an O vacancy in amorphous In-Zn oxide (In:Zn = 5:1), 174-atom sample no. 7 by HSE06 (relaxed in HSE06) (remark: a learned potential made the glass; not checked against measurements; the highest saddle's energy is only estimated; corrected for the glass's own relaxation) => Em (long-range, from the deepest site), q = +2 0.82 eV
reaction of ZnCl2 with SiH4 to form Zn(SiH3)Cl and HCl in the gas phase by transition-state theory with Eckart tunneling on ωB97M-V//ωB97X-D3(BJ) (remark: not checked against measurements) => log₁₀ of the rate coefficient in cm³ molecule⁻¹ s⁻¹ at 100 °C in the high-pressure limit -34.0, log₁₀ of the rate coefficient in cm³ molecule⁻¹ s⁻¹ at 200 °C in the high-pressure limit -29.3, log₁₀ of the rate coefficient in cm³ molecule⁻¹ s⁻¹ at 300 °C in the high-pressure limit -26.1, log₁₀ of the rate coefficient in cm³ molecule⁻¹ s⁻¹ at 400 °C in the high-pressure limit -23.9
the Σ3 (110) twist grain boundary in CsCl-type RuAl by r2SCAN => maximum interstitial hole radius (hole center to nearest nucleus) 1.88 angstrom
polar orthorhombic (Pca21) HfO2, (001) film at 0% biaxial strain by r²SCAN+rVV10 => cell volume normalised by the number of cation sites 33.10 Å³, mean anion polar displacement (fluorite reference) 0.287 angstrom, mean in-plane stress (tensile positive) 0.0 GPa
gaseous MoEt, name: ethylmolybdenum by ωB97M-V without VV10//ωB97X-D3(BJ) (remark: not checked against measurements) => rotationally averaged electronic polarisability in the static limit 14.4 Å³
Ge, O_Ge, each chemical potential set to the energy per atom of the pure element by HSE06 (remark: an unsure finite-size correction; not checked against measurements) => midgap formation energy 0.62 eV, lowest-formation-energy charge state at midgap -1 e, formation energy at the VBM for charge state 0 0.75 eV, formation energy at the VBM for charge state -1 1.00 eV
InP, Ba_In by HSE06 (remark: not converged with the cell's size; a charge may not be stable; not checked against measurements) => (+/0) level relative to the valence band maximum 0.47 eV, (+/0) level's depth below the conduction band minimum 0.94 eV
single Mg-for-W substitution 1.2 Å under the terminating Si plane of tetragonal WSi2(112), Mg shifts off the site during geometry optimization by rev-vdW-DF2 (remark: this method missed its lab check on pure metals) => ΔE_sub (Mg from Mg(s), W to W(s)) 1.61 eV, energy of the impurity at this site relative to the same kind of site 5.1 Å deep (negative means more stable here) -0.57 eV
gas-phase dissociative electron attachment e⁻ + Ni(MeCp)H → NiH + MeCp⁻ by PBE0-D3(BJ)//ωB97X-D3(BJ) (remark: not checked against measurements) => thermodynamic energy threshold E_thr at 0 K 1.20 eV
bare TiN(100) slab, reaction MoO2Cl2 → MoO2Cl2* (between the inhibitors) at a full inhibitor layer of butylamine (bound by BuNH2 → C4H10N* + ½ H2; 5.6 per nm²), 1.78 nm² surface unit cell, gas-phase pressure of 10 Pa by transition-state theory on rev-vdW-DF2//r²SCAN+rVV10 (remark: not checked against measurements; from a constrained structure, not a true saddle; the top may be a constrained point on the way into the layer; with estimated vibrations) => log10 of the net rate per site in s⁻¹ at 250 °C, ignoring competing reactions -3.4, log10 of the net rate per site in s⁻¹ at 400 °C, ignoring competing reactions -2.7, log10 of the net rate per site in s⁻¹ at 550 °C, ignoring competing reactions -2.3
dried amorphous SiO2, with strained, exposed Si and 1.4 free OH per nm², N atom (bonded to 2 C and Si, and to Si of the surface) of intact adsorbed SiH3(NiPr2), coverage 0.69 per nm² by r²SCAN ΔSCF on r²SCAN+rVV10 geometries (remark: not checked against measurements; one small patch, and a learned potential made the glass; the surface is metastable, as it has a lower form; at best metastable, as a reacted form is lower) => N 1s core-electron binding energy shift (ΔCEBE) relative to N attached to 2 C and Si in an isolated SiH3(NiPr2) molecule 2.05 eV, initial-state part of the N 1s shift (relative to N bonded to 2 C and Si in gaseous SiH3(NiPr2)) 3.17 eV, final-state (screening) part of the N 1s shift (relative to N bonded to 2 C and Si in gaseous SiH3(NiPr2)) -1.12 eV
diffusion of the Al self-interstitial along the coincidence interface of RhAl(110) with O-terminated α-quartz SiO2(0001), near-coincidence 10:6 cell, rotated through 0°, SiO2 layer under 0.9% and -1.1% in-plane strain by r2SCAN (remark: this method missed its lab check; an idealized interface; may depend on the cell's width) => diffusion barrier along [001] 1.92 eV, diffusion barrier along [1-10] 2.35 eV, minimum migration barrier over directions, relative to the bulk value 1.73 eV, migration barrier in the easiest direction minus the bulk's, plus the segregation energy -8.66 eV